| Crystal | Space group | Functional | Remark | Largest on-site spin moment [μB] |
|---|---|---|---|---|
| tetragonal Ba1 Ca1 Mn2 O5 | P4/mmm | HSE06 | not the ground state | 3.686 |